Computed values

HSE06 hybrid DFT gives PbPtO4 [I41md] (on the lattice of SnPtO4) a mean distance to the nearest neighbour of 1.964 Å and a mean distance from the Pb site to its 6 nearest neighbours of 2.078 Å.

r²SCAN+rVV10 predicts that monoclinic Sn3Se4TeS [No. 8] (at the lattice parameters of Pt3Se4TeS) has a mean distance to the nearest neighbour of 2.610 Å and a mean distance from the Sn site to its 6 nearest neighbours of 2.664 Å.

r2SCAN meta-GGA gives tetragonal AlZr [No. 129] (at the lattice parameters of MgZr) a mean distance to the nearest neighbour of 2.975 Å.

r2SCAN meta-GGA gives orthorhombic Ga4BSb5 [No. 44] (at the lattice parameters of Al4BSb5) a mean distance to the nearest neighbour of 2.524 Å and a mean distance from the Ga site to its 4 nearest neighbours of 2.657 Å.

r2SCAN meta-GGA gives orthorhombic NiPt3 [No. 47] (at the lattice parameters of NiCu3) a mean distance to the nearest neighbour of 2.450 Å and a mean distance from the Pt site to its 12 nearest neighbours of 2.513 Å.

r2SCAN meta-GGA gives Rh3NiGa2 [P-3m1] (+0.75% shear strain between [0001] and [11-20]) a mean distance to the nearest neighbour of 2.541 Å, a shortest distance from Ni to its first shell of neighbours of 2.575 Å and a longest distance from Ni to its first shell of neighbours of 2.944 Å.

r2SCAN meta-GGA gives cubic Zr3MnO [No. 221] (uniaxial strain ∥ [110]: -3%, transverse dimensions constant) a mean distance to the nearest neighbour of 2.370 Å, a shortest distance from O to its first shell of neighbours of 2.191 Å and a longest distance from O to its first shell of neighbours of 2.224 Å.

r2SCAN meta-GGA gives tetragonal Fr2NbOF5 [No. 107] (uniaxial strain ∥ [100]: -4.5%, transverse dimensions constant) a mean distance to the nearest neighbour of 2.191 Å, a shortest distance from F to its first shell of neighbours of 1.953 Å and a longest distance from F to its first shell of neighbours of 2.088 Å.

HSE06 hybrid DFT gives monoclinic Li3VO4 (lithium orthovanadate) [No. 12] (at the lattice parameters of Li3TaO4) a mean distance to the nearest neighbour of 1.926 Å and a mean distance from the V site to its 6 nearest neighbours of 1.914 Å.

HSE06 hybrid DFT predicts that rhombohedral HgZn5S4Te2 [No. 146] (sheared by +4.5% between the [11-20] and [0001] axes) has a mean distance to the nearest neighbour of 2.415 Å, a shortest distance from Zn to its first shell of neighbours of 2.325 Å and a longest distance from Zn to its first shell of neighbours of 2.668 Å.

r2SCAN meta-GGA gives Ta2NbC2Si [I4mm] (on the lattice of Ta2VC2Si) a mean distance to the nearest neighbour of 2.201 Å and a mean distance from the Nb site to its 5 nearest neighbours of 2.147 Å.

r2SCAN meta-GGA gives tetragonal LaAgAu2 [No. 139] (at the lattice parameters of LaRhAu2) a mean distance to the nearest neighbour of 2.851 Å and a mean distance from the Ag site to its 12 nearest neighbours of 3.058 Å.

r2SCAN meta-GGA predicts that cubic Re3Ga [No. 225] (at the lattice parameters of Mn3Ga) has a mean distance to the nearest neighbour of 2.666 Å and a mean distance from the Re site to its 8 nearest neighbours of 2.666 Å.

r2SCAN meta-GGA predicts that NiLi7 [Fm-3m] (on the lattice of NiAg7) has a mean distance to the nearest neighbour of 2.852 Å and a mean distance from the Li site to its 12 nearest neighbours of 2.852 Å.

r2SCAN meta-GGA gives cubic ordered Ga0.25Al0.75N [No. 215] (biaxially strained by +1.5% in the (001) plane, cell otherwise fixed) a mean distance to the nearest neighbour of 1.918 Å, a shortest distance from Al to its first shell of neighbours of 1.910 Å and a longest distance from Al to its first shell of neighbours of 1.910 Å.

r2SCAN meta-GGA gives rock-salt zinc selenide (biaxially strained by +3% in the (001) plane, cell otherwise fixed) a mean distance to the nearest neighbour of 2.658 Å, a shortest distance from Se to its first shell of neighbours of 2.658 Å and a longest distance from Se to its first shell of neighbours of 2.738 Å.

HSE06 hybrid DFT gives tetragonal SrCa2NAs [No. 123] (at the lattice parameters of SrCa2NSb) a mean distance to the nearest neighbour of 2.670 Å and a mean distance from the As site to its 12 nearest neighbours of 3.515 Å.

r2SCAN meta-GGA predicts that zinc-blende SiGe [F-43m] (+1.5% shear strain between [001] and [110]) has a mean distance to the nearest neighbour of 2.392 Å, a shortest distance from Si to its first shell of neighbours of 2.392 Å and a longest distance from Si to its first shell of neighbours of 2.409 Å.

r²SCAN+rVV10 gives trigonal Hf3Pt2SSe9 [No. 156] (at the lattice parameters of Hf3Zr2SSe9) a mean distance to the nearest neighbour of 2.599 Å and a mean distance from the Pt site to its 6 nearest neighbours of 2.524 Å.

r2SCAN meta-GGA predicts that tetragonal ordered Cd0.25Hg0.75Te [No. 121] (sheared by +2.25% between the [001] and [110] axes) has a mean distance to the nearest neighbour of 2.839 Å, a shortest distance from Cd to its first shell of neighbours of 2.834 Å and a longest distance from Cd to its first shell of neighbours of 2.846 Å.

DFT (PBEsol) predicts that hexagonal Ba3SrGa4Si4 [No. 187] (uniaxial strain ∥ [0001]: -2.25%, transverse dimensions constant) has a mean distance to the nearest neighbour of 2.754 Å.

r2SCAN meta-GGA predicts that rhombohedral Ba2ZnSi [No. 160] (at the lattice parameters of Ba2AuSi) has a mean distance to the nearest neighbour of 3.044 Å and a mean distance from the Zn site to its 3 nearest neighbours of 2.611 Å.

r2SCAN meta-GGA predicts that hexagonal ScCu2 [No. 191] (at the lattice parameters of ScZn2) has a mean distance to the nearest neighbour of 2.644 Å and a mean distance from the Cu site to its 3 nearest neighbours of 2.489 Å.

r2SCAN meta-GGA gives hexagonal Mo3Rh [No. 194] (at the lattice parameters of Ru3Rh) a mean distance to the nearest neighbour of 2.639 Å and a mean distance from the Mo site to its 12 nearest neighbours of 2.673 Å.